Calculations on an O atom (bonded to 3 Ga; 3.51 Å from the defect) at interstitial H (charge -1; as H on metal; nearest metals Zn at 1.6 Å, Ga at 2.2 Å, Ga at 2.4 Å, Ga at 2.9 Å and Ga at 3.0 Å) in Ga-Zn-O in the amorphous phase (Ga:Zn at. ratio 1:1) with LAK on r2SCAN geometries (remark: such values missed their lab check; a learned potential made the glass; usually not the lowest form at this charge) yield a NQCC C_Q for ¹⁷O of 3.94 MHz. Calculations on an O atom (bonded to 3 Ga; 3.14 Å from the defect) at interstitial H (charge +1; as a hydroxyl; nearest metals Ga at 2.4 Å, Ga at 2.5 Å, Ga at 2.6 Å, Ga at 2.7 Å and Ga at 3.2 Å) in amorphous-phase Ga₂O₃ with HSE06 on r2SCAN geometries (remark: such values missed their lab check; a learned potential made the glass) yield a NQCC C_Q for ¹⁷O of 6.35 MHz. With LAK on r2SCAN geometries, we obtain for an O atom (bonded to 1 In and 3 Ga; 3.05 Å from the defect) at an O vacancy (charge 0; the missing O was bonded to 1 In and 2 Ga; nearest metals Ga at 1.3 Å, Ga at 1.7 Å, In at 2.5 Å, Ga at 3.1 Å and Ga at 3.4 Å) in a-InGaZnO (In:Ga:Zn = 1:4:1) (remark: such values missed their lab check; a learned potential made the glass) a NQCC C_Q for ¹⁷O of 1.69 MHz. With HSE06 on r2SCAN geometries, we obtain for an O atom (bonded to 1 In, 2 Ga and 1 Zn at 1.87 to 2.17 Å) in amorphous-phase InGaZnO₄ (quenched, defect-free, sample ID 4) (remark: such values missed their lab check; a learned potential made the glass) a NQCC C_Q for ¹⁷O of 3.67 MHz. Calculations on an O atom (bonded to 1 In and 2 Ga; 2.92 Å from the defect) at an O vacancy holding one H (charge +1; as H on metal; the missing O was bonded to 1 In, 1 Ga and 1 Zn; nearest metals Ga at 1.8 Å, Zn at 1.9 Å, In at 2.2 Å, In at 3.5 Å and Ga at 3.5 Å) in amorphous In-Ga-Zn oxide (In:Ga:Zn = 2:1:2) with r2SCAN (remark: such values missed their lab check; a learned potential made the glass) yield a NQCC C_Q for ¹⁷O of -3.16 MHz and an asymmetry parameter η of the electric field gradient tensor of 0.50. With LAK on r2SCAN geometries, we obtain for an O atom (bonded to 3 In and 1 Ga; 3.33 Å from the defect) at interstitial H (charge +1; as a hydroxyl; nearest metals In at 2.6 Å, Ga at 2.6 Å, In at 2.7 Å, Ga at 2.8 Å and In at 2.8 Å) in a-InGaZnO (In:Ga:Zn = 2:1:1) (remark: such values missed their lab check; a learned potential made the glass; the sign means little, as η is near 1) a NQCC C_Q for ¹⁷O of 1.44 MHz. Calculations on an O atom (bonded to 1 Ga and 2 Zn; to 1 In, 1 Ga and 2 Zn without the defect; 2.75 Å from the defect) at an O vacancy (charge 0; the missing O was bonded to 2 In and 2 Zn; nearest metals In at 1.8 Å, In at 2.2 Å, Zn at 2.4 Å, Zn at 3.0 Å and Zn at 3.4 Å) in amorphous In-Ga-Zn oxide (In:Ga:Zn = 1:1:4) with LAK on r2SCAN geometries (remark: such values missed their lab check; a learned potential made the glass; it may ionize in a larger cell; the sign means little, as η is near 1) yield a NQCC C_Q for ¹⁷O of 3.35 MHz. Calculations on an O atom (bonded to 4 In at 2.17 to 2.34 Å) in amorphous In-Ga-Zn oxide (In:Ga:Zn = 3:1:2) (defect-free, quenched sample 4) with r2SCAN with semicore states (remark: such values missed their lab check; a learned potential made the glass) yield a NQCC C_Q for ¹⁷O of 2.22 MHz. Calculations on an O atom (bonded to 2 In and 2 Zn at 1.98 to 2.27 Å) in a-InGaZnO (In:Ga:Zn = 4:2:3) (quenched, defect-free, sample ID 6) with HSE06 on r2SCAN geometries (remark: such values missed their lab check; a learned potential made the glass) yield a NQCC C_Q for ¹⁷O of -2.72 MHz. With r2SCAN, we obtain for an O atom (bonded to 1 Ga and 2 Zn; 2.68 Å from the defect) at an O vacancy holding one H (charge -1; as H on metal; the missing O was bonded to 2 Ga and 1 Zn; nearest metals Ga at 1.2 Å, Ga at 1.8 Å, Zn at 2.5 Å, Ga at 3.3 Å and Ga at 3.3 Å) in amorphous Ga-Zn oxide (Ga:Zn = 5:1) (remark: such values missed their lab check; a learned potential made the glass; metals trap two of the electrons, and in HSE06 such forms are almost never as stable as charge +1) a NQCC C_Q for ¹⁷O of 5.63 MHz and an asymmetry parameter η of the electric field gradient tensor of 0.23. With HSE06 on r2SCAN geometries, we obtain for an O atom (bonded to 2 Ga and 1 Zn; 2.65 Å from the defect) at an O vacancy holding one H (charge -1; as H on metal; the missing O was bonded to 2 Ga and 1 Zn; nearest metals In at 1.8 Å, Zn at 2.1 Å, Ga at 2.7 Å, In at 3.0 Å and Ga at 3.1 Å) in a-InGaZnO (In:Ga:Zn = 1:1:2) (remark: such values missed their lab check; a learned potential made the glass; it may ionize in a larger cell; metals trap two of the electrons, and in HSE06 such forms are almost never as stable as charge +1) a NQCC C_Q for ¹⁷O of -3.87 MHz. With LAK on r2SCAN geometries, we obtain for an O atom (bonded to 4 In; 2.89 Å from the defect) at interstitial H (charge -1; as a hydroxyl; nearest metals Ga at 2.4 Å, In at 2.6 Å, In at 2.6 Å, Ga at 2.8 Å and In at 2.9 Å) in In-Ga-O in the amorphous phase (In:Ga at. ratio 2:1) (remark: such values missed their lab check; a learned potential made the glass; metals trap two of the electrons, and in HSE06 such forms are almost never as stable as charge +1) a NQCC C_Q for ¹⁷O of -2.14 MHz. Calculations on an O atom (bonded to 3 In and 1 Zn; 3.66 Å from the defect) at interstitial H (charge -1; as H on metal; nearest metals Zn at 1.6 Å, In at 1.9 Å, In at 2.9 Å, Zn at 3.1 Å and In at 3.5 Å) in In-Zn-O in the amorphous phase (In:Zn at. ratio 5:1) with HSE06 on r2SCAN geometries (remark: such values missed their lab check; a learned potential made the glass; usually not the lowest form at this charge) yield a NQCC C_Q for ¹⁷O of 4.16 MHz. Calculations on an O atom (bonded to 1 In and 2 Ga; 2.82 Å from the defect) at interstitial H (charge -1; as a hydroxyl; nearest metals Ga at 2.3 Å, In at 2.6 Å, In at 2.7 Å, Ga at 2.7 Å and In at 2.9 Å) in a-InGaZnO (In:Ga:Zn = 2:2:1) with LAK on r2SCAN geometries (remark: such values missed their lab check; a learned potential made the glass; the structure isn't a minimum in HSE06; metals trap two of the electrons, and in HSE06 such forms are almost never as stable as charge +1) yield a NQCC C_Q for ¹⁷O of 4.76 MHz. Calculations on an O atom (bonded to 2 In and 2 Zn at 1.97 to 2.25 Å) in amorphous In-Ga-Zn oxide (In:Ga:Zn = 5:1:6) (defect-free, quenched sample 1) with r2SCAN with semicore states (remark: such values missed their lab check; a learned potential made the glass) yield a NQCC C_Q for ¹⁷O of -2.19 MHz. With r2SCAN with semicore states, we obtain for an O atom (bonded to 1 In and 3 Zn at 1.99 to 2.07 Å) in In-Zn-O in the amorphous phase (In:Zn at. ratio 1:3) (quenched, defect-free, sample ID 1) (remark: such values missed their lab check; a learned potential made the glass) a NQCC C_Q for ¹⁷O of -2.83 MHz. With LAK on r2SCAN geometries, we obtain for an O atom (bonded to 1 Ga and 2 Zn; 2.70 Å from the defect) at an O vacancy (charge 0; the missing O was bonded to 1 In and 3 Zn; nearest metals In at 1.2 Å, Zn at 2.0 Å, Zn at 2.4 Å, Zn at 2.8 Å and Zn at 3.3 Å) in a-InGaZnO (In:Ga:Zn = 3:1:1) (remark: such values missed their lab check; a learned potential made the glass) a NQCC C_Q for ¹⁷O of -3.86 MHz.